| formula | system | method | remark | shortest O–H bond length [Å] | distance from O to its farthest bonded H neighbor [Å] | d_O-Hf [Å] | length of the hydrogen bond accepted from oxygen, measured between H and the acceptor [Å] | r(H···O) as hydrogen-bond donor [Å] | r(H···N) as hydrogen-bond donor [Å] |
|---|---|---|---|---|---|---|---|---|---|
| hydroxylated (-111) facet of m-HfO₂ bearing 2.3 terminal and 2.3 bridging OH groups plus 2.3 adsorbed H₂O per nm² | surface O atom (bonded to 2 H and Hf; accepting an H bond from O, donating an H bond to N, donating an H bond to O; 0.3 Å below the adsorbate-free surface's top heavy atom) beside reacted Hf(NMe2)4 (split into C6H19HfN3 (with H from the slab, on Hf and O) and C2H7N (with H from the slab, with no bond to the surface)), coverage = 0.76/nm2 | r2SCAN+rVV10 | other products may be lower | 0.99 | 1.04 | 2.23 | 2.10 | 1.72 | 1.60 |